Simulation summary

## Hf₂ScSn (space group Cmcm, orthorhombic)
r2SCAN meta-GGA results
5p-projected electron count per Sn site in the occupied bands: 3.4
Sn 5p-band center vs. EF (occupied states): -2.35 eV

## CsCuBeS2 (space group Cmme)
r2SCAN meta-GGA results
5p-projected electron count per Cs site in the occupied bands: 6.0
occupied Cs 5p band centre relative to the VBM: -9.12 eV
3d-projected electron count per Cu site in the occupied bands: 9.7
occupied Cu 3d band centre relative to the VBM: -1.89 eV
3p-projected electron count per S site in the occupied bands: 4.9
occupied S 3p band centre relative to the VBM: -3.27 eV

## Co₂MgO₈P₂ (space group C2/c, monoclinic)
r²SCAN+U results
3d-projected electron count per Co site in the occupied bands: 7.2
occupied Co 3d band centre relative to the VBM: -2.91 eV
3p-projected electron count per P site in the occupied bands: 1.0
occupied P 3p band centre relative to the VBM: -5.98 eV
2p-projected electron count per O site in the occupied bands: 5.1
occupied O 2p band centre relative to the VBM: -3.82 eV

## C₁₃H₁₈N₆O (space group P1̄, triclinic)
r²SCAN+rVV10 results
2p-projected electron count per N site in the occupied bands: 3.4
occupied N 2p band centre relative to the VBM: -4.07 eV

## ThGa2 (space group I41/amd)
r2SCAN meta-GGA results
6d-projected electron count per Th site in the occupied bands: 2.8
Th 6d-band center vs. EF (occupied states): -2.30 eV
5f-projected electron count per Th site in the occupied bands: 0.4
Th 5f-band center vs. EF (occupied states): -1.82 eV
4s-projected electron count per Ga site in the occupied bands: 0.9
Ga 4s-band center vs. EF (occupied states): -7.37 eV

## CoIn₃Y₈ (space group P6₃mc, hexagonal)
r2SCAN meta-GGA results
4d-projected electron count per Y site in the occupied bands: 2.0
Y 4d-band center vs. EF (occupied states): -1.45 eV
3d-projected electron count per Co site in the occupied bands: 7.8
Co 3d-band center vs. EF (occupied states): -1.80 eV
5s-projected electron count per In site in the occupied bands: 1.2
In 5s-band center vs. EF (occupied states): -5.82 eV

## GaGeSnY₂ (space group Pmmn, orthorhombic)
r2SCAN meta-GGA results
4p-projected electron count per Ge site in the occupied bands: 3.0
Ge 4p-band center vs. EF (occupied states): -2.59 eV

## ThCr2Si2-type As₂BaRh₂ (space group I4/mmm, tetragonal)
r2SCAN meta-GGA results
5p-projected electron count per Ba site in the occupied bands: 6.0
Ba 5p-band center vs. EF (occupied states): -14.26 eV
4d-projected electron count per Rh site in the occupied bands: 8.3
Rh 4d-band center vs. EF (occupied states): -3.35 eV
4s-projected electron count per As site in the occupied bands: 1.7
As 4s-band center vs. EF (occupied states): -11.94 eV

## GdBr2F (space group P63/mmc)
r²SCAN+rVV10 results
2p-projected electron count per F site in the occupied bands: 5.5
occupied F 2p band centre relative to the VBM: -4.92 eV

## SnSiSe4 (space group P-42c)
r²SCAN+rVV10 results
5s-projected electron count per Sn site in the occupied bands: 1.3
occupied Sn 5s band centre relative to the VBM: -7.90 eV
5p-projected electron count per Sn site in the occupied bands: 2.0
3p-projected electron count per Si site in the occupied bands: 2.3
4p-projected electron count per Se site in the occupied bands: 4.4
occupied Se 4p band centre relative to the VBM: -2.28 eV

## P₂Sc₆Se₃Si (space group C2/m, monoclinic)
r2SCAN meta-GGA results
4p-projected electron count per Se site in the occupied bands: 4.8
Se 4p-band center vs. EF (occupied states): -4.59 eV

## IrRh₃Y₄ (space group P4/mmm, tetragonal)
r2SCAN meta-GGA results
4d-projected electron count per Y site in the occupied bands: 2.0
Y 4d-band center vs. EF (occupied states): -2.62 eV
4d-projected electron count per Rh site in the occupied bands: 8.4
Rh 4d-band center vs. EF (occupied states): -2.42 eV
5d-projected electron count per Ir site in the occupied bands: 8.1
Ir 5d-band center vs. EF (occupied states): -2.64 eV

## Ge₂PdRhSr (space group I4̄m2, tetragonal)
r2SCAN meta-GGA results
4d-projected electron count per Rh site in the occupied bands: 8.5
Rh 4d-band center vs. EF (occupied states): -2.76 eV
4d-projected electron count per Pd site in the occupied bands: 9.3
Pd 4d-band center vs. EF (occupied states): -3.85 eV
4s-projected electron count per Ge site in the occupied bands: 1.5
Ge 4s-band center vs. EF (occupied states): -9.04 eV

## Sr2MnSnCl8 (space group P2/m)
r²SCAN+U+rVV10 results
3d-projected electron count per Mn site in the occupied bands: 5.2
occupied Mn 3d band centre relative to the VBM: -3.11 eV
5s-projected electron count per Sn site in the occupied bands: 2.0
occupied Sn 5s band centre relative to the VBM: -4.42 eV
5p-projected electron count per Sn site in the occupied bands: 1.3
3p-projected electron count per Cl site in the occupied bands: 5.7

## La2Mg2Co (space group P4/mmm)
r2SCAN meta-GGA results
5d-projected electron count per La site in the occupied bands: 2.6
La 5d-band center vs. EF (occupied states): -1.78 eV
4f-projected electron count per La site in the occupied bands: 0.2
La 4f-band center vs. EF (occupied states): -1.31 eV
3d-projected electron count per Co site in the occupied bands: 8.0
Co 3d-band center vs. EF (occupied states): -1.91 eV

## Te₅Y₆Zn (space group C2/m, monoclinic)
r²SCAN+rVV10 results
4d-projected electron count per Y site in the occupied bands: 2.2
Y 4d-band center vs. EF (occupied states): -2.79 eV
3d-projected electron count per Zn site in the occupied bands: 9.9
Zn 3d-band center vs. EF (occupied states): -7.08 eV
5s-projected electron count per Te site in the occupied bands: 1.6
Te 5s-band center vs. EF (occupied states): -12.65 eV

## NiO₁₂P₃SrTi (space group R3, rhombohedral)
r²SCAN+U results
2p-projected electron count per O site in the occupied bands: 5.0
occupied O 2p band centre relative to the VBM: -3.11 eV

## Ag₂AlSc (space group Fm3̄m, cubic)
r2SCAN meta-GGA results
3d-projected electron count per Sc site in the occupied bands: 2.0
Sc 3d-band center vs. EF (occupied states): -2.06 eV
4d-projected electron count per Ag site in the occupied bands: 9.7
Ag 4d-band center vs. EF (occupied states): -5.52 eV
3p-projected electron count per Al site in the occupied bands: 2.9
Al 3p-band center vs. EF (occupied states): -2.79 eV

## Cm₆IrCl₁₁ (space group C2/m, monoclinic)
r²SCAN+rVV10 results
Cm 6d electron count per atom (filled states): 1.6
centroid of the occupied Cm 6d PDOS (VBM set to zero): -3.90 eV
Cm 5f electron count per atom (filled states): 7.2
centroid of the occupied Cm 5f PDOS (VBM set to zero): -4.14 eV
5d-projected electron count per Ir site in the occupied bands: 7.8
occupied Ir 5d band centre relative to the VBM: -2.76 eV

## AuBa₆PdRh₂ (space group R3, rhombohedral)
r2SCAN meta-GGA results
5d-projected electron count per Au site in the occupied bands: 9.9
Au 5d-band center vs. EF (occupied states): -4.71 eV

## AgAu₁₄Pt (space group Amm2, orthorhombic)
r2SCAN meta-GGA results
5d-projected electron count per Pt site in the occupied bands: 9.2
Pt 5d-band center vs. EF (occupied states): -2.34 eV
4d-projected electron count per Ag site in the occupied bands: 9.9
Ag 4d-band center vs. EF (occupied states): -4.40 eV
5d-projected electron count per Au site in the occupied bands: 9.8
Au 5d-band center vs. EF (occupied states): -4.21 eV

## C₄Hf₈N₃O (space group R3̄m, rhombohedral)
r2SCAN meta-GGA results
5d-projected electron count per Hf site in the occupied bands: 2.5
Hf 5d-band center vs. EF (occupied states): -4.42 eV
2p-projected electron count per C site in the occupied bands: 3.4
C 2p-band center vs. EF (occupied states): -3.96 eV
2p-projected electron count per O site in the occupied bands: 4.9
O 2p-band center vs. EF (occupied states): -7.13 eV

## TiAl (titanium aluminide) (space group Cmcm, orthorhombic)
r2SCAN meta-GGA results
3d-projected electron count per Ti site in the occupied bands: 2.9
Ti 3d-band center vs. EF (occupied states): -1.24 eV
3p-projected electron count per Al site in the occupied bands: 2.4
Al 3p-band center vs. EF (occupied states): -2.92 eV

## BNpOP (space group Pmc2₁, orthorhombic)
r2SCAN meta-GGA results
3p-projected electron count per P site in the occupied bands: 3.5
P 3p-band center vs. EF (occupied states): -3.80 eV
2p-projected electron count per O site in the occupied bands: 4.7
O 2p-band center vs. EF (occupied states): -6.31 eV

## Al₄Mn₁₃O₂₈Sb₂Si₂ (space group C2/m, monoclinic)
r²SCAN+U results
5p-projected electron count per Sb site in the occupied bands: 1.1
occupied Sb 5p band centre relative to the VBM: -6.08 eV
3p-projected electron count per Si site in the occupied bands: 0.9
occupied Si 3p band centre relative to the VBM: -5.91 eV
2p-projected electron count per O site in the occupied bands: 5.2
occupied O 2p band centre relative to the VBM: -4.18 eV

## As₄Co₂HfPd₂Zr₂ (space group Pm, monoclinic)
r2SCAN meta-GGA results
4d-projected electron count per Pd site in the occupied bands: 9.2
Pd 4d-band center vs. EF (occupied states): -3.57 eV
4s-projected electron count per As site in the occupied bands: 1.5
As 4s-band center vs. EF (occupied states): -12.14 eV
4p-projected electron count per As site in the occupied bands: 3.7
As 4p-band center vs. EF (occupied states): -4.28 eV

## C₁₀H₁₇N₃O₄ (space group P2₁, monoclinic)
r²SCAN+rVV10 results
2p-projected electron count per N site in the occupied bands: 3.8
occupied N 2p band centre relative to the VBM: -4.96 eV

## Al₃Cl₁₂NaNi (space group P2₁/c, monoclinic)
r²SCAN+U+rVV10 results
3d-projected electron count per Ni site in the occupied bands: 8.3
occupied Ni 3d band centre relative to the VBM: -2.91 eV
3p-projected electron count per Al site in the occupied bands: 1.5
3p-projected electron count per Cl site in the occupied bands: 5.5
occupied Cl 3p band centre relative to the VBM: -1.55 eV

## La₂SnZn₃ (space group Fmmm, orthorhombic)
r2SCAN meta-GGA results
5s-projected electron count per Sn site in the occupied bands: 1.4
Sn 5s-band center vs. EF (occupied states): -7.49 eV
5p-projected electron count per Sn site in the occupied bands: 3.4
Sn 5p-band center vs. EF (occupied states): -2.11 eV

## ordered BaGe₀.₅Si₀.₅ (space group Amm2, orthorhombic)
r2SCAN meta-GGA results
3p-projected electron count per Si site in the occupied bands: 3.5
Si 3p-band center vs. EF (occupied states): -2.20 eV

## layered hexagonal MgMoN₂
r2SCAN meta-GGA results
4d-projected electron count per Mo site in the occupied bands: 4.3
occupied Mo 4d band centre relative to the VBM: -4.51 eV
2p-projected electron count per N site in the occupied bands: 4.4
occupied N 2p band centre relative to the VBM: -5.00 eV

## La₁₄SnY (space group P4/mmm, tetragonal)
r2SCAN meta-GGA results
5s-projected electron count per Sn site in the occupied bands: 1.4
Sn 5s-band center vs. EF (occupied states): -7.03 eV
5p-projected electron count per Sn site in the occupied bands: 2.8
Sn 5p-band center vs. EF (occupied states): -1.83 eV